Simulation summary

KSmF₄ (space group Pnma); r2SCAN meta-GGA; bulk modulus: 69 GPa